Q: What does DFT-r2SCAN give for the Zr-Ti-Co compound Zr5TiCo6 in C2/m?
A: The net magnetic moment is 0.00 μB/atom.

Task: estimate the DFT-r2SCAN result for the Ni-Pt-Al compound NiPt3Al2 in Cmmm.
Answer: interband ε2 (0.5 eV) 40, interband ε2 (0.75 eV) 38, interband ε2 (1 eV) 35, interband ε2 (1.25 eV) 32, interband ε2 (1.5 eV) 29 and interband ε2 (2 eV) 31

Q: What does r2SCAN+rVV10 give for C16H17NO4SZn in P21?
A: The quadrupole coupling size (Zn) is 15.9 MHz, the highest NQR line (Zn) is 4.35 MHz, the field gradient Vzz (S) is -21.2 ×10²¹ V/m², the field gradient's asymmetry (S) is 0.46, the quadrupole coupling size (S) is 35.6 MHz and the highest NQR line (S) is 18.4 MHz.

Task: estimate the DFT-r2SCAN result for the Y-Cu-Ga compound YCu2Ga5 in Immm.
Answer: resistivity times mean free path along worst axis 22.0 ×10⁻¹⁶ Ω m²

Task: estimate the DFT-r2SCAN result for the Pd-Pt-Ga compound Pd4Pt5Ga4 in I4/m.
Answer: permittivity at 633 nm (ε1) -5.7 and permittivity at 633 nm (ε2) 20

Q: What does DFT-r2SCAN give for LaVON2 in P1?
A: The mean Bader charge (La) is 2.06 e, the mean Bader charge (V) is 2.04 e, the mean Bader charge (O) is -1.28 e and the mean Bader charge (N) is -1.41 e.

Q: What does r2SCAN shifted to the HSE06 gap give for Na4Ca2TiP4 (sodium calcium titanium phosphide) in Cc?
A: The theoretical onset above band gap is 0.32 eV, the onset of direct absorption at 10 per μm is 2.53 eV, the direct absorption at 589 nm is 0.00 per μm and the efficiency of an ideal solar cell 0.5 μm thick by direct absorption is 13.1 %.

Task: estimate the DFT-r2SCAN result for RhGeF6 in P-1.
Answer: mean Bader basin volume (Rh) 15.1 Å³, mean Bader basin volume (Ge) 5.5 Å³ and mean Bader basin volume (F) 12.9 Å³

Experimentally, Ca3Sb2 (P-3m1) has a formation enthalpy of -728 kJ/mol (La2O3 type (D5_2), 298 K).
Q: What does r2SCAN+rVV10 give for Ca3Sb2 (calcium antimonide) in P-3m1?
A: The formation energy is -1.19 eV/atom.

Task: estimate the r2SCAN+rVV10 result for LiH2SI in Pmma.
Answer: mean Bader basin volume (Li) 4.0 Å³, mean Bader basin volume (H) 6.4 Å³, mean Bader basin volume (S) 29.9 Å³ and mean Bader basin volume (I) 50.8 Å³

Q: What does DFT-r2SCAN give for Y2NiPt3Ge4 in P-4m2?
A: The electrons per atom (filled shells, Ge 4s) is 1.4, the band centre from the Fermi level (filled shells, Ge 4s) is -9.43 eV, the electrons per atom (filled shells, Ge 4p) is 2.9 and the band centre from the Fermi level (filled shells, Ge 4p) is -4.04 eV.

Q: What does DFT-r2SCAN give for BaMg2Au2Sn2 in R-3m?
A: The field gradient Vzz (Ba) is 0.85 ×10²¹ V/m², the field gradient's asymmetry (Ba) is 0.00, the quadrupole coupling size (Ba) is 4.82 MHz, the highest NQR line (Ba) is 2.41 MHz, the field gradient Vzz (Mg) is 0.95 ×10²¹ V/m² and the field gradient's asymmetry (Mg) is 0.00.